Calculated properties

HSE06 gives N on the Ga site in wurtzite gallium(III) nitride (net spin 1 μB at charge +1 and 0 μB at charge 0) a donor level (+1/0) above E<sub>v</sub> of 1.85 eV and a donor level (+1/0) below E<sub>c</sub> of 1.36 eV. G0W0 from r2SCAN + r2SCAN relaxation energies predicts that a Gd-for-C substitution in 3C-silicon carbide (space group F-43m, cubic) (remark: an unsure finite-size correction; not converged with the cell's size; not checked against measurements; 4f levels left out) has a transition level (+4/+3) above E<sub>v</sub> of 0.24 eV and a triple donor level (+3/+2) above E<sub>v</sub> of 1.08 eV. HSE06 gives the Cl interstitial in CuAu-I GaAlAs<sub>2</sub> (an ordered alloy) (remark: a lower state may be missing; this method missed its lab check) a transition level (+1/−1) above E<sub>v</sub> of 0.96 eV and a transition level (+1/−1) below E<sub>c</sub> of 0.89 eV. r2SCAN+rVV10 gives free-standing 2H-MoSe<sub>2</sub> monolayer with Hf at the Mo site (remark: such values missed their lab check) a double acceptor level (−1/−2) above E<sub>v</sub> of 1.41 eV, a double acceptor level (−1/−2) below E<sub>c</sub> of 0.16 eV and an absolute (-1/-2) transition level (vacuum level = 0) of -4.17 eV. G0W0 from r2SCAN + r2SCAN relaxation energies gives an O-for-Ge substitution in zinc-blende GeSi (remark: a less sure level; not converged with the cell's size; not checked against measurements) an acceptor level (0/−1) above E<sub>v</sub> of 0.71 eV. r2SCAN with HSE06 band edges gives a Zr substitutional in diamond cubic silicon (remark: not converged with the cell's size; less sure for a partly filled d or f shell; a charge may not be stable) a double donor level (+2/+1) above E<sub>v</sub> of 0.01 eV and a double donor level (+2/+1) below E<sub>c</sub> of 1.14 eV. HSE06 gives the As interstitial in α-silicon nitride (space group P31c, trigonal) (remark: a lower state may be missing; the host's gap may be too narrow; this method missed its lab check) a triple donor level (+3/+2) above E<sub>v</sub> of 0.71 eV, a triple donor level (+3/+2) below E<sub>c</sub> of 5.42 eV, a double donor level (+2/+1) above E<sub>v</sub> of 1.99 eV, a double donor level (+2/+1) below E<sub>c</sub> of 4.14 eV, a donor level (+1/0) above E<sub>v</sub> of 2.71 eV and a donor level (+1/0) below E<sub>c</sub> of 3.42 eV. DD-RSH-CAM predicts that a H-for-O substitution in alpha-niobium dioxide (on the 16f site with 3 Nb neighbours at a mean 2.04 Å) (remark: may be too shallow; a charge may not be stable; this method missed its lab check) has a donor level (+1/0) above E<sub>v</sub> of 1.12 eV, a donor level (+1/0) below E<sub>c</sub> of 0.41 eV, an acceptor level (0/−1) above E<sub>v</sub> of 1.32 eV and an acceptor level (0/−1) below E<sub>c</sub> of 0.21 eV. DD-RSH-CAM gives a Sn-for-Hf substitution in polar orthorhombic hafnium dioxide (space group Pca2<sub>1</sub>, orthorhombic) a transition level (0/−2) above E<sub>v</sub> of 5.26 eV and a transition level (0/−2) below E<sub>c</sub> of 1.84 eV. r2SCAN+rVV10 with HSE06 band edges predicts that Si on Te's site in 2H-MoTe2 (space group P63/mmc) (remark: a lower state may be missing) has an acceptor level (0/−1) above E<sub>v</sub> of 1.00 eV and an acceptor level (0/−1) below E<sub>c</sub> of 0.19 eV. r2SCAN+rVV10 with HSE06 band edges predicts that interstitial Cr in ZnTe (space group F-43m) (remark: a lower state may be missing; spin-orbit coupling matters here, and is left out; less sure for a partly filled d or f shell; a charge may not be stable) has a double donor level (+2/+1) above E<sub>v</sub> of 0.22 eV and a double donor level (+2/+1) below E<sub>c</sub> of 2.10 eV. DD-r2SCAN gives the H interstitial neighboring a Be vacancy defect in wurtzite beryllia (space group P6<sub>3</sub>mc, hexagonal) (in its lowest form at each charge) (remark: not checked against measurements) a donor level (+1/0) above E<sub>v</sub> of 2.05 eV, a pressure coefficient of ε(+1/0) − E<sub>V</sub> of -6 meV/GPa and a d(E<sub>C</sub> − E<sub>T</sub>)/dp, +1/0 level of 57 meV/GPa. G0W0 from r2SCAN + r2SCAN+rVV10 relaxation energies predicts that an Al-for-Mo substitution in 3R-molybdenum(IV) sulfide (space group R3m, rhombohedral) (remark: a charge may not be stable; an unsure finite-size correction; not converged with the cell's size; not checked against measurements) has a triple acceptor level (−2/−3) above E<sub>v</sub> of 1.35 eV. r2SCAN+rVV10 + spin-orbit coupling gives nitrogen substituting for sulfur in a free-standing black-phosphorus-like puckered SnS monolayer (remark: such values missed their lab check) a donor level (+1/0) above E<sub>v</sub> of 0.04 eV, a donor level (+1/0) below E<sub>c</sub> of 1.74 eV, an absolute (+1/0) transition level (vacuum level = 0) of -4.92 eV, an acceptor level (0/−1) above E<sub>v</sub> of 0.54 eV, an acceptor level (0/−1) below E<sub>c</sub> of 1.25 eV and an absolute (0/-1) transition level (vacuum level = 0) of -4.43 eV. G0W0 from r2SCAN + r2SCAN relaxation energies gives a P-for-O substitution in HZO (space group P2<sub>1</sub>, monoclinic) (an ordered alloy, on the 2a site with 2 Zr + 1 Hf + 1 O neighbours at a mean 2.21 Å) (remark: an unsure finite-size correction; the host's gap may be too narrow; not converged with the cell's size; not checked against measurements) a transition level (+5/+3) above E<sub>v</sub> of 2.61 eV. r2SCAN with HSE06 band edges predicts that Mo on B's site in cubic BAs (space group F-43m) (remark: less sure for a partly filled d or f shell) has a donor level (+1/0) above E<sub>v</sub> of 0.67 eV, a donor level (+1/0) below E<sub>c</sub> of 1.15 eV, an acceptor level (0/−1) above E<sub>v</sub> of 1.29 eV and an acceptor level (0/−1) below E<sub>c</sub> of 0.54 eV. r2SCAN+rVV10 + spin-orbit coupling predicts that Mn on Hf's site in free-standing monolayer 1T-HfS2 (remark: such values missed their lab check) has a transition level (+2/0) above E<sub>v</sub> of -0.61 eV, a transition level (+2/0) below E<sub>c</sub> of 2.17 eV and an absolute (+2/0) transition level (vacuum level = 0) of -7.25 eV. r2SCAN gives the H interstitial neighboring the H interstitial in theta-aluminium oxide (in its lowest form at each charge) (remark: the pair may not be bound; not checked against measurements) a transition level (0/−2) above E<sub>v</sub> of 4.21 eV, a pressure coefficient of ε(0/-2) − E<sub>V</sub> of 15 meV/GPa and a d(E<sub>C</sub> − E<sub>T</sub>)/dp, 0/-2 level of 30 meV/GPa. r2SCAN predicts that a Ga vacancy defect in β-gallia (space group C2/m, monoclinic) (on the Ga site with 4 O neighbours at a mean 1.84 Å, net spin 2 μB at charge +1 and 1 μB at charge 0) (remark: the same atoms are lower as another defect; one charge is never the lowest (negative U); the spin is unsure; this method missed its lab check) has a donor level (+1/0) above E<sub>v</sub> of 0.85 eV and a donor level (+1/0) below E<sub>c</sub> of 2.18 eV. HSE06 gives the C interstitial in 2H-tungsten diselenide (space group P6<sub>3</sub>/mmc, hexagonal) (remark: a lower state may be missing; this method missed its lab check) an acceptor level (0/−1) above E<sub>v</sub> of 0.81 eV, an acceptor level (0/−1) below E<sub>c</sub> of 0.70 eV, a double acceptor level (−1/−2) above E<sub>v</sub> of 1.19 eV and a double acceptor level (−1/−2) below E<sub>c</sub> of 0.32 eV. HSE06 gives an As-for-Ge substitution in GeSi<sub>3</sub> (space group P-4m2, tetragonal) (an ordered alloy) (remark: a less sure level; may be too deep; this method missed its lab check) a donor level (+1/0) above E<sub>v</sub> of 0.81 eV and a donor level (+1/0) below E<sub>c</sub> of 0.11 eV. DD-RSH-CAM predicts that the Li interstitial in low quartz (silicon dioxide) (remark: a lower state may be missing; the host's gap may be too wide; this method missed its lab check) has a donor level (+1/0) above E<sub>v</sub> of 9.74 eV and a donor level (+1/0) below E<sub>c</sub> of 1.19 eV. r2SCAN predicts that an O substitutional neighboring a Ge substitutional in cubic diamond (carbon) (in its lowest form at each charge) has a donor level (+1/0) above E<sub>v</sub> of 1.65 eV, a pressure coefficient of ε(+1/0) − E<sub>V</sub> of -3 meV/GPa and a d(E<sub>C</sub> − E<sub>T</sub>)/dp, +1/0 level of 8 meV/GPa. r2SCAN+rVV10 gives Sn adatom on a freestanding GaS monolayer (remark: such values missed their lab check) a double donor level (+2/+1) above E<sub>v</sub> of 0.05 eV, a double donor level (+2/+1) below E<sub>c</sub> of 2.76 eV, an absolute (+2/+1) transition level (vacuum level = 0) of -6.44 eV, a donor level (+1/0) above E<sub>v</sub> of 1.56 eV, a donor level (+1/0) below E<sub>c</sub> of 1.25 eV and an absolute (+1/0) transition level (vacuum level = 0) of -4.94 eV. G0W0 from r2SCAN + r2SCAN relaxation energies gives P on Al's site in ScAl7N8 (space group Cm) (an ordered alloy, on the 2a site with 4 N neighbours at a mean 1.91 Å) (remark: a charge may not be stable; the host's gap may be too narrow; not converged with the cell's size; not checked against measurements) an acceptor level (0/−1) above E<sub>v</sub> of 4.80 eV and a double acceptor level (−1/−2) above E<sub>v</sub> of 4.75 eV. r2SCAN with HSE06 band edges + a polaron self-interaction correction predicts that a Li-for-Y substitution in cubic yttrium(III) oxide (space group Ia-3, cubic) (on the 8a site with 6 O neighbours at a mean 2.28 Å) (remark: the host's gap may be too narrow; the carriers probably lie mostly on the host's atoms) has a double acceptor level (−1/−2) above E<sub>v</sub> of 1.62 eV and a double acceptor level (−1/−2) below E<sub>c</sub> of 4.03 eV. r2SCAN+rVV10 + spin-orbit coupling predicts that Nb substituting for W adjacent to V_S in free-standing monolayer 2H-WS<sub>2</sub> (remark: a carrier spreads over the cell; such values missed their lab check) has an acceptor level (0/−1) above E<sub>v</sub> of 0.42 eV, an acceptor level (0/−1) below E<sub>c</sub> of 1.29 eV and an absolute (0/-1) transition level (vacuum level = 0) of -5.30 eV. DD-r2SCAN predicts that an Al vacancy defect neighboring an Y-for-Al substitution in wurtzite aluminum nitride (space group P6<sub>3</sub>mc, hexagonal) (net spin 2 μB at charge -1 and 1 μB at charge -2, in a metastable form at charge -1) has a double acceptor level (−1/−2) above E<sub>v</sub> of 2.73 eV and a double acceptor level (−1/−2) below E<sub>c</sub> of 3.92 eV. r2SCAN predicts that a-InGaZnO (In:Ga:Zn = 10:1:1) with one O atom replaced by N (at an O site originally bonded to In at 2.09 Å, In at 2.15 Å, In at 2.18 Å) (remark: a learned potential made the glass; not checked against measurements, and a related check on crystals missed; one site in one model) has a transition level (+1/−1) above E<sub>v</sub> of 0.72 eV. G0W0 from r2SCAN + r2SCAN relaxation energies gives a Ta-for-Dy substitution in dysprosium(III) oxide (space group Ia-3, cubic) (on the 24d site with 6 O neighbours at a mean 2.28 Å) (remark: spin-orbit coupling matters here, and is left out; less sure for a partly filled d or f shell; a charge may not be stable; the host's gap may be too narrow; not converged with the cell's size; not checked against measurements) a double donor level (+2/+1) above E<sub>v</sub> of 4.86 eV and a donor level (+1/0) above E<sub>v</sub> of 4.79 eV. HSE06 predicts that a Ta-for-B substitution in h-boron nitride (remark: spin-orbit coupling matters here, and is left out; less sure for a partly filled d or f shell; the host's gap may be too narrow) has a double donor level (+2/+1) above E<sub>v</sub> of 1.98 eV, a double donor level (+2/+1) below E<sub>c</sub> of 3.54 eV, a donor level (+1/0) above E<sub>v</sub> of 3.11 eV, a donor level (+1/0) below E<sub>c</sub> of 2.41 eV, an acceptor level (0/−1) above E<sub>v</sub> of 4.41 eV and an acceptor level (0/−1) below E<sub>c</sub> of 1.10 eV. HSE06 predicts that a F-for-O substitution in tungstic oxide (space group P2<sub>1</sub>/c, monoclinic) (on the 4e site with 2 W neighbours at a mean 1.91 Å) (remark: a less sure level; the host's gap is unsure; this method missed its lab check) has a donor level (+1/0) above E<sub>v</sub> of 2.90 eV and a donor level (+1/0) below E<sub>c</sub> of 0.21 eV.